learned potential, on a structure that it relaxed and DFT didn't predicts that a HfNi4As2(211) slab (P42/mnm) has an adsorption energy of N by a learned potential, on a structure that it relaxed and DFT didn't of -0.45 eV.
learned potential, on a structure that it relaxed and DFT didn't predicts that an orthorhombic SrMoO3(101) slab (slab: large) has an adsorption energy of N by a learned potential, on a structure that it relaxed and DFT didn't of -0.43 eV, an adsorption energy of O by a learned potential, on a structure that it relaxed and DFT didn't of -1.01 eV and an adsorption energy of N less that of O by a learned potential, on a structure that it relaxed and DFT didn't of 0.58 eV.
learned potential, on a structure that it relaxed and DFT didn't gives a Heusler Fe2CrAl(110) slab (slab: large) an adsorption energy of N by a learned potential, on a structure that it relaxed and DFT didn't of -1.45 eV, an adsorption energy of O by a learned potential, on a structure that it relaxed and DFT didn't of -1.18 eV and an adsorption energy of N less that of O by a learned potential, on a structure that it relaxed and DFT didn't of -0.274 eV.
learned potential, on a structure that it relaxed and DFT didn't predicts that a Fe9Co7(110) slab (Pm-3m) (slab: large) has an adsorption energy of N by a learned potential, on a structure that it relaxed and DFT didn't of -0.67 eV, an adsorption energy of O by a learned potential, on a structure that it relaxed and DFT didn't of -0.72 eV and an adsorption energy of N less that of O by a learned potential, on a structure that it relaxed and DFT didn't of 0.058 eV.
learned potential, on a structure that it relaxed and DFT didn't predicts that a FeCo4Ga3(110) slab (P4/mmm) (slab: large) has an adsorption energy of N by a learned potential, on a structure that it relaxed and DFT didn't of -0.63 eV, an adsorption energy of O by a learned potential, on a structure that it relaxed and DFT didn't of -0.19 eV and an adsorption energy of N less that of O by a learned potential, on a structure that it relaxed and DFT didn't of -0.442 eV.